bare TiN(100) slab, inhibitor layer of methanesulfonic acid (bound by MeSO3H → CH3SO3* + ½ H2), surface cell area 1.78 nm² | RPBE//r²SCAN+rVV10 (remark: r2SCAN+rVV10 missed its lab check on layers' densities and losses; its electronic state is in doubt) | ΔE_rxn per added molecule, 0 → 0.6 nm⁻²: -1.79 eV | ΔE_rxn per added molecule, 0.6 → 1.1 nm⁻²: -1.85 eV | ΔE_rxn per added molecule, 1.1 → 1.7 nm⁻²: -1.76 eV | ΔE_rxn per added molecule, 5.6 → 6.2 nm⁻²: 4.66 eV
OH-terminated amorphous HfO2 (6.7 OH nm⁻²), inhibitor layer of trimethoxy(phenyl)silane (bound by SiPh(OMe)3 + H* → SiC8H11O2* + CH4O), surface cell area 1.19 nm² | ωB97M-V//r²SCAN+rVV10 (remark: r2SCAN+rVV10 missed its lab check on layers' densities and losses; one patch of a glass that a learned potential made; sensitive to the site) | ΔE_rxn per added molecule, 0 → 0.8 nm⁻²: -1.36 eV | ΔE_rxn per added molecule, 0.8 → 1.7 nm⁻²: -1.13 eV | ΔE_rxn per added molecule, 1.7 → 2.5 nm⁻²: -0.71 eV | ΔE_rxn per added molecule, 2.5 → 3.3 nm⁻²: 0.45 eV
pristine Ru(0001), ordered monolayer of the alkyne C8H6 (R-C≡CH → RCC* + ½ H2, R = phenyl) | rev-vdW-DF2 (remark: not checked against measurements; a small difference, which magnifies errors) | differential reaction energy per molecule from 3.17 to 3.97 molecules/nm² (negative = favorable): -2.9 eV | differential reaction energy per molecule from 3.97 to 4.54 molecules/nm² (negative = favorable): -1.9 eV
pristine Cu(100), ordered monolayer of the alkyne C20H38 (R-C≡CH → RCC* + ½ H2, R = octadecyl) | r²SCAN+rVV10 on rev-vdW-DF2 geometries (remark: not checked against measurements; a small difference, which magnifies errors) | differential reaction energy per molecule from 3.94 to 4.51 molecules/nm² (negative = favorable): -2.2 eV | differential reaction energy per molecule from 4.51 to 5.26 molecules/nm² (negative = favorable): -2.7 eV
bare W(110) surface, inhibitor layer of butylamine (bound by BuNH2 → C4H10N* + ½ H2), surface cell area 1.48 nm² | rev-vdW-DF2//r²SCAN+rVV10 (remark: r2SCAN+rVV10 missed its lab check on layers' densities and losses; this form may be reached only by further steps) | ΔE_rxn per added molecule, 0 → 0.7 nm⁻²: -1.68 eV | ΔE_rxn per added molecule, 0.7 → 1.3 nm⁻²: -1.66 eV | ΔE_rxn per added molecule, 1.3 → 2 nm⁻²: -1.64 eV | ΔE_rxn per added molecule, 2 → 2.7 nm⁻²: -1.70 eV | ΔE_rxn per added molecule, 2.7 → 3.4 nm⁻²: -1.52 eV | ΔE_rxn per added molecule, 3.4 → 4 nm⁻²: -1.69 eV
methylated amorphous SiO2 (a model of SiOCH), with 2.8 Si-CH3 and 1.4 OH per nm², inhibitor layer of dichlorodimethylsilane (bound by SiMe2Cl2 + H* → SiC2H6Cl* + HCl), 1.45 nm² cell | HSE06-D3(BJ)//r²SCAN+rVV10 (remark: r2SCAN+rVV10 missed its lab check on layers' densities and losses; another form might fill its gaps; one patch of a glass that a learned potential made; the slab may have a lower form; this layer may not form) | ΔE_rxn per added molecule, 0 → 0.7 nm⁻²: -0.50 eV | ΔE_rxn per added molecule, 0.7 → 1.4 nm⁻²: 0.73 eV
Cu2O(100) with 5.6 bridging OH/nm² (model of native copper oxide), inhibitor layer of bis(dimethylamino)dimethylsilane (bound by SiMe2(NMe2)2 + H* → SiC4H12N* + C2H7N), surface cell area 1.43 nm² | optB88-vdW//r²SCAN+rVV10 (remark: r2SCAN+rVV10 missed its lab check on layers' densities and losses) | ΔE_rxn per added molecule, 0 → 0.7 nm⁻²: -1.22 eV | ΔE_rxn per added molecule, 0.7 → 1.4 nm⁻²: -1.38 eV | ΔE_rxn per added molecule, 1.4 → 2.1 nm⁻²: -0.69 eV
hydroxylated α-Al2O3(0001) (15.3 bridging OH/nm²), ordered monolayer of the aminosilane C10H17NSi (O-H* + R-SiMe2(NMe2) → O-SiMe2R* + HNMe2, R = phenyl) | r²SCAN+rVV10 on rev-vdW-DF2 geometries (remark: not checked against measurements; a small difference, which magnifies errors) | differential reaction energy per molecule from 2.04 to 2.56 molecules/nm² (negative = favorable): 0.9 eV